Simulation summary

- amorphous SiO2 surface bearing 4.1 OH groups per nm², reaction OH* + CF3COOH → O2CCF3* + H2O, in-plane cell area 1.45 nm², pressure of the gas 10 Pa: transition-state theory on ωB97M-V//r2SCAN+rVV10 (remark: r2SCAN+rVV10 missed its lab check on sticking probabilities; one patch of a glass that a learned potential made; the slab has a lower form) log10 of the net turnover frequency in s⁻¹ at 150 °C, neglecting competing reactions -4.8, log10 of the net turnover frequency in s⁻¹ at 250 °C, neglecting competing reactions -4.3, log10 of the net turnover frequency in s⁻¹ at 350 °C, neglecting competing reactions -3.9, log10 of the net turnover frequency in s⁻¹ at 450 °C, neglecting competing reactions -3.7
- amorphous Si3N4 with 4.3 NH2 and 4.3 NH per nm², reaction N-H* + AlHMe2 → N-AlMe2* + H2 (AlHMe2 = hydridodimethylaluminium), 1.16 nm² cell, gas at 10 Pa: transition-state theory on rev-vdW-DF2//r2SCAN+rVV10 (remark: this method missed its lab check on sticking probabilities; a higher saddle may lie on the way; its edge-sharing tetrahedra may be unusually reactive; one patch of a glass that a learned potential made; the slab has a lower form) log10 of the net turnover frequency in s⁻¹ at 150 °C, neglecting competing reactions 4.5, log10 of the net turnover frequency in s⁻¹ at 250 °C, neglecting competing reactions 4.5, log10 of the net turnover frequency in s⁻¹ at 350 °C, neglecting competing reactions 4.4, log10 of the net turnover frequency in s⁻¹ at 450 °C, neglecting competing reactions 4.4
- clean ruthenium (0001) surface, reaction AlMe3 → AlMe2* + Me* (AlMe3 = trimethylaluminium) at a full inhibitor layer of bis(dimethylamino)dimethylsilane (bound by SiMe2(NMe2)2 → SiC6H17N2* + ½ H2; 1.9 per nm²), in-plane cell area 1.57 nm², pressure of the gas 10 Pa: transition-state theory on r2SCAN+rVV10 (remark: not checked against measurements; from a constrained structure, not a true saddle; the inhibitors move aside, over an unknown barrier; the product can fall back, so it assumes a further step that takes 1 s; the top may be a constrained point on the way into the layer; with estimated vibrations) log10 of the net turnover frequency in s⁻¹ at 150 °C, neglecting competing reactions -0.9, log10 of the net turnover frequency in s⁻¹ at 250 °C, neglecting competing reactions -3.3, log10 of the net turnover frequency in s⁻¹ at 350 °C, neglecting competing reactions -5.0
- clean tungsten (110) surface, reaction [S]* + Zr(NMe2)4 → NMe2* + [S]Zr(NMe2)3* (Zr(NMe2)4 = tetrakis(dimethylamido)zirconium) at a full inhibitor layer of butanethiol (bound by BuSH → C4H9* + S* + ½ H2; 2.7 per nm²), in-plane cell area 1.48 nm², pressure of the gas 10 Pa: transition-state theory on optB88-vdW//r2SCAN+rVV10 (remark: not checked against measurements; from a constrained structure, not a true saddle; the product can fall back, so it assumes a further step that takes 1 s; with estimated vibrations) log10 of the net turnover frequency in s⁻¹ at 150 °C, neglecting competing reactions -12.2, log10 of the net turnover frequency in s⁻¹ at 250 °C, neglecting competing reactions -13.8, log10 of the net turnover frequency in s⁻¹ at 350 °C, neglecting competing reactions -14.9
- amorphous HfO2 surface bearing 6.7 OH groups per nm², reaction O-H* + MoO2Cl2 → O-MoO2Cl* + HCl at a full inhibitor layer of aniline (bound by aniline + OH* → C6H6N* + H2O; 4.2 per nm²), less one molecule per cell,, in-plane cell area 1.19 nm², pressure of the gas 10 Pa: transition-state theory on rev-vdW-DF2//r2SCAN+rVV10 (remark: not checked against measurements; a higher saddle may lie on the way; one patch of a glass that a learned potential made; with estimated vibrations) log10 of the net turnover frequency in s⁻¹ at 250 °C, neglecting competing reactions -2.5, log10 of the net turnover frequency in s⁻¹ at 400 °C, neglecting competing reactions -2.2, log10 of the net turnover frequency in s⁻¹ at 550 °C, neglecting competing reactions -2.0
- bare TiN(100), reaction HfCl4 → HfCl3* + Cl* at a full inhibitor layer of aniline (bound by aniline → C6H6N* + ½ H2; 4.5 per nm²), 1.78 nm² cell, gas at 10 Pa: transition-state theory on rev-vdW-DF2//r2SCAN+rVV10 (remark: not checked against measurements; from a constrained structure, not a true saddle; other bonds change too; the inhibitors move aside, over an unknown barrier; with estimated vibrations) log10 of the net turnover frequency in s⁻¹ at 150 °C, neglecting competing reactions -17.5, log10 of the net turnover frequency in s⁻¹ at 250 °C, neglecting competing reactions -14.4, log10 of the net turnover frequency in s⁻¹ at 350 °C, neglecting competing reactions -12.2
- amorphous Al2O3 surface bearing 7.2 OH groups per nm², reaction [C6H6N]* + GaMe3 → Me* + [C6H6N]GaMe2 (GaMe3 = trimethylgallium) at a full inhibitor layer of aniline (bound by aniline + OH* → C6H6N* + H2O; 4.5 per nm²), in-plane cell area 1.11 nm², pressure of the gas 10 Pa: transition-state theory on rev-vdW-DF2//r2SCAN+rVV10 (remark: not checked against measurements; from a constrained structure, not a true saddle; one patch of a glass that a learned potential made; the slab has a lower form; with estimated vibrations) log10 of the net turnover frequency in s⁻¹ at 150 °C, neglecting competing reactions -29.3, log10 of the net turnover frequency in s⁻¹ at 250 °C, neglecting competing reactions -24.3, log10 of the net turnover frequency in s⁻¹ at 350 °C, neglecting competing reactions -21.0
- bare Cu(111), reaction FC6H4NH2 → C6H5FN* + H* (by N-H scission), 0.88 nm² cell, gas at 10 Pa: transition-state theory on rev-vdW-DF2//r2SCAN+rVV10 (remark: this method missed its lab check on sticking probabilities; assumes that the H is carried off) log10 of the net turnover frequency in s⁻¹ at 150 °C, neglecting competing reactions -6.8, log10 of the net turnover frequency in s⁻¹ at 250 °C, neglecting competing reactions -5.6, log10 of the net turnover frequency in s⁻¹ at 350 °C, neglecting competing reactions -4.7, log10 of the net turnover frequency in s⁻¹ at 450 °C, neglecting competing reactions -4.0
- clean molybdenum (110) surface, reaction [C4H9O3P]H* + Hf(NMe2)4 → [C4H9O3P]Hf(NMe2)3* + HNMe2 (Hf(NMe2)4 = tetrakis(dimethylamido)hafnium) at a full inhibitor layer of butylphosphonic acid (bound by BuPO3H2 → PC4H10O3* + ½ H2; 5.9 per nm²), in-plane cell area 1.54 nm², pressure of the gas 10 Pa: transition-state theory on rev-vdW-DF2//r2SCAN+rVV10 (remark: not checked against measurements; from a constrained structure, not a true saddle; the final products' energy is unknown; with estimated vibrations) log10 of the net turnover frequency in s⁻¹ at 150 °C, neglecting competing reactions -68.2, log10 of the net turnover frequency in s⁻¹ at 250 °C, neglecting competing reactions -56.4, log10 of the net turnover frequency in s⁻¹ at 350 °C, neglecting competing reactions -48.3